dissociation of adsorbed CH2C(O)O into adsorbed CHC(O)O and H on Ru(10-15) / r2SCAN+rVV10//rev-vdW-DF2 (remark: not checked against measurements) / reaction energy with each species adsorbed separately: -0.15 eV
AlH(CH3)2Cl* + RuCl(CO)3* → Ru(CH3)Cl(CO)3* + AlH(CH3)Cl* step on the (100) surface of RuAl with Al termination / rev-vdW-DF2 (remark: this method puts whole depositions too far uphill) / reaction energy with each species adsorbed separately: 0.87 eV
the reaction BH3* + Cl* → BH2* + HCl* on Cu(111) / rev-vdW-DF2 (remark: not checked against measurements) / reaction energy with each species adsorbed separately: 1.58 eV
reaction NiCl* → Ni* + Cl* on Al/Ni-terminated NiAl(110) precovered with 6.4 CH per nm², 0.94 nm² cell / r2SCAN+rVV10//rev-vdW-DF2 (remark: this method puts whole depositions too far uphill; the surface itself rearranges; the layer rearranges into a lower form than its reference; the layer has a lower arrangement that the search missed) / reaction energy with each species adsorbed separately: -0.06 eV
elementary step Al(CH3)3* + * → Al(CH3)2* + CH3* on Al-terminated Al3Ta(110) / rev-vdW-DF2 (remark: this method puts whole depositions too far uphill) / reaction energy with each species adsorbed separately: 0.18 eV
otherwise clean Si(001)-2×1, reaction SiH2* → SiH* + H* (decomposition of an adsorbed fragment; the group's H moves to a surface Si atom that is bonded to its site) bridging neighbouring atoms of two dimers in one row (Ge and Ge), 2.36 nm² cell / r2SCAN+rVV10 (remark: not checked against measurements) / ΔE_r (product at best site found): -0.46 eV
the reaction CH3N* → CH2N* + H* on Co(0001) / RPBE//rev-vdW-DF2 (remark: not checked against measurements) / reaction energy with each species adsorbed separately: 0.23 eV
reaction Co(CH3CH(CH2)CH3)(tmeda)Cl* + H* → Co(tmeda)Cl* + CH3CH(CH3)CH3* on Al/Co-terminated CoAl(110), tmeda: tetramethylethylenediamine / r2SCAN+rVV10//rev-vdW-DF2 (remark: this method puts whole depositions too far uphill; a bond is so stretched that an adsorbate may be little more than its pieces; the energy of spin polarization is rev-vdW-DF2's; the slab's lower magnetic state isn't used) / reaction energy with each species adsorbed separately: -0.52 eV
reaction Co(iPr-amd)* → Co* + iPr-amd* on Co/Si-terminated CoSi(100), iPr-amd: N,N'-diisopropylacetamidinate / r2SCAN+rVV10//rev-vdW-DF2 (remark: this method puts whole depositions too far uphill; the energy of spin polarization is rev-vdW-DF2's; the slab's lower magnetic state isn't used) / reaction energy with each species adsorbed separately: 0.56 eV
a-HfO2 (6.7 OH/nm²), reaction C6H6N* + H* → aniline at a full inhibitor layer of aniline (bound by aniline + OH* → C6H6N* + H2O; 4.2 per nm²), 1.19 nm² cell / r2SCAN+rVV10 (remark: this method missed its lab check on layers' densities and losses; one patch of a glass that a learned potential made) / E_rxn, adsorbed final state: -0.38 eV
Ti(NH)Br3(ads) → TiNBr3(ads) + H(ads) on TiN(100) with mixed N/Ti termination / rev-vdW-DF2 (remark: this method puts whole depositions too far uphill) / reaction energy with each species adsorbed separately: 1.01 eV
dissociation of adsorbed CH2NH2 into adsorbed CH2NH and an adsorbed H atom on Ni-terminated δ-Ni2Si(100) (axes b < a < c) / RPBE//rev-vdW-DF2 (remark: not checked against measurements) / reaction energy with each species adsorbed separately: 0.23 eV
conversion of adsorbed CCHCHCHC to adsorbed CHCHCHC plus an adsorbed C atom on the (131) surface of C54-type TiSi2 (Si/Ti-terminated, a < b < c) / RPBE//rev-vdW-DF2 (remark: not checked against measurements; the surface itself rearranges) / reaction energy with each species adsorbed separately: 0.42 eV
the reaction Ti(CH3CH(CH3)O)* → Ti(CH3C(CH3)O)* + H* on Al-terminated Al3Ti(110) / RPBE//rev-vdW-DF2 (remark: this method puts whole depositions too far uphill) / reaction energy with each species adsorbed separately: 1.16 eV
the reaction CH3CH2CH2CH3* → CH3CH2CH2CH2* + H* on Al-terminated θ-CuAl2(001) / optB88-vdW//rev-vdW-DF2 (remark: not checked against measurements) / reaction energy with each species adsorbed separately: 0.22 eV
reaction HCl* + O* → OH* + Cl* on Al/Sc-terminated Al3Sc(111) / RPBE//rev-vdW-DF2 (remark: not checked against measurements) / reaction energy with each species adsorbed separately: -0.59 eV
H loss from Ta(NH3)Cl4* to give Ta(NH2)Cl4* and H* on the N-terminated (10-11) facet of epsilon-TaN / rev-vdW-DF2 (remark: this method puts whole depositions too far uphill; a bond is so stretched that an adsorbate may be little more than its pieces) / reaction energy with each species adsorbed separately: -1.06 eV
alpha-cristobalite SiO2 (101) surface, single silanol coverage 4.9 /nm², reaction O-H* + CoCp2 → O-Co(C5H5)* + CpH (first ligand exchange), 1.63 nm² cell / rev-vdW-DF2//r2SCAN+rVV10 (remark: not checked against measurements; its electronic state is in doubt) / reaction energy from separated reactants to separated products: 1.47 eV / reaction energy at the most stable site found, from separated reactants to separated products: 1.16 eV / desorption energy of the gaseous product: 1.64 eV
amorphous Al2O3 with 7.2 OH per nm², reaction O-H* + MoCl5 → O-MoCl4* + HCl at a full inhibitor layer of hexanethiol (bound by HexSH + OH* → C6H13S* + H2O; 4.5 per nm²), 1.11 nm² cell / HSE06-D3(BJ)//r2SCAN+rVV10 (remark: not checked against measurements; one patch of a glass that a learned potential made; the slab has a lower form) / reaction energy from the separated reactants to the separated products: 0.19 eV
cyclo[C(O)CCHCH2CCHCHCH2](ads) + O(ads) → cyclo[C(O)CCHCHCCHCHCH2](ads) + OH(ads) on Rh(211) / optB88-vdW//rev-vdW-DF2 (remark: not checked against measurements) / reaction energy with each species adsorbed separately: -0.32 eV
HfCl3(ads) → HfCl2(ads) + Cl(ads) on HfN(100) with mixed Hf/N termination / r2SCAN+rVV10//rev-vdW-DF2 (remark: this method puts whole depositions too far uphill; the program warned about an electronic state) / reaction energy with each species adsorbed separately: -0.12 eV
Si(100)-(2×1), with one Cl on each dimer atom, etch step (*O)(*Si)(*SiCl)SiCl + Cl2(g) → (*O)(*Si)SiCl2 + *SiCl2 (Cl2 breaking the Si-Si dimer bond; O inserted in one of its back bonds), 1.18 nm² cell / RPBE//r2SCAN+rVV10 (remark: not checked against measurements; the molecule's second half may instead land elsewhere or escape) / E(product) − E(separated reactants): -0.78 eV
w-CoO(0001) with a bridging OH density of 5.7 × 10¹⁴ cm⁻² (Co native oxide model), reaction AcOH → OAc* + H* (by O-H scission; AcOH = acetic acid), 1.40 nm² cell / rev-vdW-DF2//r2SCAN+rVV10 (remark: not checked against measurements; this method nearly closes the oxide's gap) / reaction energy to the adsorbed products relative to the separated reactants (annealed surface): -1.60 eV
the reaction NbI3* → NbI2* + I* on Si-terminated NbSi2(10-12) / RPBE//rev-vdW-DF2 (remark: this method puts whole depositions too far uphill; the surface itself rearranges) / reaction energy with each species adsorbed separately: 0.03 eV
the reaction Zn(Me-amd)* → Zn* + Me-amd* on Ni(111), Me-amd: N,N'-dimethylacetamidinate / r2SCAN+rVV10//rev-vdW-DF2 (remark: this method puts whole depositions too far uphill) / reaction energy with each species adsorbed separately: -0.43 eV
dissociation of adsorbed CH3CC into adsorbed CH2CC and an adsorbed H atom on Si-terminated IrSi(011) (axes b < a < c) / optB88-vdW//rev-vdW-DF2 (remark: not checked against measurements) / reaction energy with each species adsorbed separately: 0.61 eV
a-Si3N4 surface bearing 4.3 NH2 groups and 4.3 NH groups per nm², reaction N-H* + MoCp2H2 → N-MoH(C5H5)2* + H2 (MoCp2H2 = bis(cyclopentadienyl)dihydridomolybdenum) at a full inhibitor layer of acetylacetone (enol) (bound by Hacac + NH2* → C5H7O2* + NH3; 3.4 per nm²), less one molecule per cell,, 1.16 nm² cell / HSE06-D3(BJ)//r2SCAN+rVV10 (remark: not checked against measurements; its edge-sharing tetrahedra may be unusually reactive; one patch of a glass that a learned potential made; the separated products may be too high; the slab has a lower form) / reaction energy from the separated reactants to the separated products: 1.16 eV
clean AlN(10-10), etch step SF4(g) → 2 F (each on 1 Al) + SF2 (on 1 N) (SF4 breaking its S-F bond), 0.93 nm² cell / r2SCAN+rVV10 (remark: not checked against measurements) / E(product) − E(separated reactants): -6.06 eV
the reaction Ni(EtCp)2* → Ni(EtCp)* + (EtCp)* on Ni/Si-terminated NiSi(111) / optB88-vdW//rev-vdW-DF2 (remark: this method puts whole depositions too far uphill) / reaction energy with each species adsorbed separately: -2.74 eV
reaction Mo(CH2CHCH2)Cp(CO)2* → Mo(CH2CHCH2)(CO)2* + (Cp)* on Mo(110) / RPBE//rev-vdW-DF2 (remark: this method puts whole depositions too far uphill) / reaction energy with each species adsorbed separately: -0.42 eV
the reaction cyclo[C(CHCH3)CHCHCHCH]* → CH3CHC(CH)CHCHCH* on Si-terminated CoSi2(111) / optB88-vdW//rev-vdW-DF2 (remark: not checked against measurements) / reaction energy with each species adsorbed separately: 0.19 eV
ZrO2 in non-crystalline form, reaction Zr-O + HCl → Zr-Cl + H-O of one molecule with one Zr-O bond, at one 2.05 Å bond picked as typical, with the attacked Zr bonded to 7 O, and the leaving O to 3 Zr at angles of 98° and 140° to the bond / rev-vdW-DF2 on r2SCAN+rVV10 geometries (remark: the same calculation in r2SCAN+rVV10 missed its lab check on reaction energies; a learned potential made the glass; other bonds change too; the search is unsure in glasses with a metal; the molecule falls apart with no barrier; the attacked bond doesn't fully break; includes a lasting rearrangement of the glass) / reaction energy ΔE referenced to the isolated molecule and the bare glass, negative if favorable: 1.43 eV